First-principles data

In2O3 (Ia-3) with S on 4.17% of the O sites (1.9×10²¹ cm⁻³), periodic array of neutral dopants, at the undoped r2SCAN lattice, no spin-orbit coupling | HSE06 on r²SCAN geometries (remark: not checked against measurements) | CB velocity ratio (doped/undoped, corrected for zone folding, at the EF expected for 1 e⁻ per dopant) 0.99 | unfolded conduction band (CB) weight at the Fermi level for an electron density equal to the dopant density 95 % | fraction of conduction-band weight on sulfur at the level one electron per dopant would fill to 2.8 % | site-projected conduction-band weight (replaced atom, before doping, at the level reached with one electron per dopant) 2.0 %